Compound; Space group; System; Functional; Remark; Energy difference ΔE with respect to the P42/mnm phase [meV/atom]
wurtzite MgO; P63mc; -; LDA; -; -32.23
trigonal NiBr₂; P3̄m1; C2/m symmetry prior to optimization; LDA; doubtful: it includes the strain energy of another functional's geometry; -2.06